Calculated properties

- In₂Ta₂O₅ (P2₁/c), spin-paired calculation: r²SCAN ρ 7.49 g cm⁻³, E_coh per atom 6.17 eV atom⁻¹, total density of states (TDOS) at EF 0.199 per eV per atom
- Si3B22C4 (Cm): r²SCAN volume per atom 8.0 A^3/atom
- Cu3NiO5 (P-1): r2SCAN+U (remark: the magnetic order is undecided) net magnetization 0.00 μ_B/atom
- Mn3Ni24Ge5 (Pm-3m): r²SCAN E_form -0.20 eV atom⁻¹